First-principles data

* Ba3Cu2Si4 (space group C2/m), (001) surface, 8.7 Å film: DFT-LDA work function Φ 2.85 eV
* monoclinic Sn4GeSi9 (space group #8), neutral O_i center, 42-site supercell: r2SCAN meta-GGA largest host-atom relaxation distance 1.704 Å